We ran rev-vdW-DF2 on VRh3 in Pm-3m (+1.5% uniaxial strain along [111]) and found that its density of electronic states g(E) within roughly 0.2 eV on either side of the Fermi level is 0.622 states/eV per atom, its average band velocity magnitude at EF is 4.739 10⁵ m/s, its energy relative to the unstrained structure is 4.490 meV per atom and its uniaxial stress (tension positive) is 7.034 GPa.

When CaZrCo2 in P4/mmm, tetragonal (on the lattice of CaZrIr2) is calculated with vdW-DF-cx, the density of electronic states g(E) within roughly 0.2 eV on either side of the Fermi level is 0.694 states/eV per atom, the spin polarization around the Fermi energy is -5.74 % and the largest local spin magnetic moment μ_spin is 0.474 μ_B.

When RbRaF6 in Pm-3 is calculated with mBEEF, the density of electronic states g(E) within roughly 0.2 eV on either side of the Fermi level is 1.396 states/eV per atom.

We ran PBEsol on SrCoSi in P4/nmm, tetragonal and found that its density of electronic states g(E) within roughly 0.2 eV on either side of the Fermi level is 0.577 states/eV per atom, its G_VRH is 31.30 GPa, its aggregate Young's modulus Y (VRH) is 74.90 GPa, its elastic stiffness coefficient c11 is 127.9 GPa, its elastic stiffness coefficient c12 is 29.55 GPa and its elastic stiffness coefficient c13 is 20.65 GPa.

We ran HSE06 on RuPd2NiGe2 in P-4m2, tetragonal (+1.5% uniaxial strain along [001]) and found that its density of electronic states g(E) within roughly 0.2 eV on either side of the Fermi level is 0.461 states/eV per atom.

We ran PBEsol on Ti2InN in R3m, rhombohedral (on the lattice of Hf2InN) and found that its density of electronic states g(E) within roughly 0.2 eV on either side of the Fermi level is 0.586 states/eV per atom and its average band velocity magnitude at EF is 2.785 10⁵ m/s.

When InAu2Sb in Pm, monoclinic (+0.75% uniaxial strain along [010]) is calculated with WC, the density of electronic states g(E) within roughly 0.2 eV on either side of the Fermi level is 0.404 states/eV per atom and the average band velocity magnitude at EF is 8.998 10⁵ m/s.

We ran rMS-RPBEl on Hf2TaMoC4 in I4/mmm and found that its density of electronic states g(E) within roughly 0.2 eV on either side of the Fermi level is 0.298 states/eV per atom.

When LaPtGe2As in I4mm, tetragonal is calculated with AM05, the density of electronic states g(E) within roughly 0.2 eV on either side of the Fermi level is 0.329 states/eV per atom.

When MgTiPd2 in Fm-3m, cubic (on the lattice of MgHfPd2) is calculated with rVV10, the density of electronic states g(E) within roughly 0.2 eV on either side of the Fermi level is 0.999 states/eV per atom and the average band velocity magnitude at EF is 3.371 10⁵ m/s.

When Zr2Co2Cu in Immm, orthorhombic is calculated with HSE06, the density of electronic states g(E) within roughly 0.2 eV on either side of the Fermi level is 0.542 states/eV per atom.

We ran r²SCAN+SOC on SrMg2Rh in R3m, rhombohedral and found that its density of electronic states g(E) within roughly 0.2 eV on either side of the Fermi level is 0.459 states/eV per atom and its average band velocity magnitude at EF is 5.304 10⁵ m/s.

We ran r2SCAN on ZrTiGe in I4/mmm and found that its density of electronic states g(E) within roughly 0.2 eV on either side of the Fermi level is 0.941 states/eV per atom.

When Ni3Co2Cu in P-3m1, trigonal (on the lattice of Ti3Co2Cu) is calculated with PBEsol, the density of electronic states g(E) within roughly 0.2 eV on either side of the Fermi level is 1.828 states/eV per atom, the spin polarization around the Fermi energy is -80.48 % and the largest local spin magnetic moment μ_spin is 1.954 μ_B.

We ran rev-vdW-DF2 on TaNb3AsBi3 in Pmm2, orthorhombic and found that its density of electronic states g(E) within roughly 0.2 eV on either side of the Fermi level is 0.294 states/eV per atom.

When MgIn3 in I4/mmm, tetragonal (on the lattice of TiIn3) is calculated with HISS, the density of electronic states g(E) within roughly 0.2 eV on either side of the Fermi level is 0.306 states/eV per atom and the average band velocity magnitude at EF is 15.07 10⁵ m/s.

When PtCu2Al in F-43m, cubic is calculated with r²SCAN+rVV10, the density of electronic states g(E) within roughly 0.2 eV on either side of the Fermi level is 0.302 states/eV per atom and the average band velocity magnitude at EF is 10.64 10⁵ m/s.

When Hf3Sb2 in R-3m is calculated with HSE06, the density of electronic states g(E) within roughly 0.2 eV on either side of the Fermi level is 0.582 states/eV per atom.

When Ca2PSb2 in Immm, orthorhombic is calculated with r2SCAN, the density of electronic states g(E) within roughly 0.2 eV on either side of the Fermi level is 0.237 states/eV per atom.

When BaCu2As2 in P4/nmm, tetragonal (+1.2% shear strain between [001] and [100]) is calculated with HSE03, the density of electronic states g(E) within roughly 0.2 eV on either side of the Fermi level is 0.332 states/eV per atom, the energy relative to the unstrained structure is 0.515 meV per atom and the shear component of the stress tensor is 0.690 GPa.

When Cd5Ag in P4/mmm, tetragonal is calculated with HSE06, the density of electronic states g(E) within roughly 0.2 eV on either side of the Fermi level is 0.320 states/eV per atom.

When Zr2RhHg in P4/mmm, tetragonal is calculated with PBEsol+SOC, the density of electronic states g(E) within roughly 0.2 eV on either side of the Fermi level is 1.342 states/eV per atom.

When Ta2RhNiCu2Al2 in P-4m2 is calculated with r2SCAN, the density of electronic states g(E) within roughly 0.2 eV on either side of the Fermi level is 0.315 states/eV per atom.

When MgSc2Co2 in Immm (at 1.5 GPa) is calculated with HSE06, the density of electronic states g(E) within roughly 0.2 eV on either side of the Fermi level is 0.381 states/eV per atom.

We ran PBEsol on Ni8AgAu in P2/m and found that its density of electronic states g(E) within roughly 0.2 eV on either side of the Fermi level is 1.515 states/eV per atom, its spin polarization around the Fermi energy is -75.50 % and its largest local spin magnetic moment μ_spin is 0.693 μ_B.

We ran HSE06 on WMoPt2 in I4/mmm, tetragonal and found that its density of electronic states g(E) within roughly 0.2 eV on either side of the Fermi level is 0.540 states/eV per atom and its average band velocity magnitude at EF is 4.302 10⁵ m/s.

When Cu2InSnSb2 in R3m, rhombohedral is calculated with OFR2 (remark: doubtful: it relaxed to a cell whose proportions differ from the given one's by over 8%), the density of electronic states g(E) within roughly 0.2 eV on either side of the Fermi level is 0.351 states/eV per atom.

When PtAg3 in Pm-3m is calculated with LDA, the density of electronic states g(E) within roughly 0.2 eV on either side of the Fermi level is 0.343 states/eV per atom and the average band velocity magnitude at EF is 8.389 10⁵ m/s.

We ran HSE06 on Zr2PdN in R-3m, rhombohedral and found that its density of electronic states g(E) within roughly 0.2 eV on either side of the Fermi level is 0.524 states/eV per atom and its average band velocity magnitude at EF is 4.034 10⁵ m/s.

We ran r2SCAN on Zr2S in P6_3/mmc, hexagonal (+0.75% uniaxial strain along [0001]) and found that its density of electronic states g(E) within roughly 0.2 eV on either side of the Fermi level is 0.405 states/eV per atom, its energy relative to the unstrained structure is 0.845 meV per atom and its uniaxial stress (tension positive) is 1.642 GPa.

When LaAgTe in P4/nmm, tetragonal is calculated with r²SCAN+SOC, the density of electronic states g(E) within roughly 0.2 eV on either side of the Fermi level is 0.226 states/eV per atom.

When Au3Pd2In in P-6m2 is calculated with PBEsol, the density of electronic states g(E) within roughly 0.2 eV on either side of the Fermi level is 0.397 states/eV per atom.